Calculated properties

compound  space group  method  field gradient Vzz (Bi) [×10²¹ V/m²]  field gradient's asymmetry (Bi)  quadrupole coupling size (Bi) [MHz]  highest NQR line (Bi) [MHz]  field gradient Vzz (Sn) [×10²¹ V/m²]  field gradient's asymmetry (Sn)
Ag₂BiSe₄Sn  R3m  r2SCAN  5.59  0.00  57.0  9.51  1.08  0.00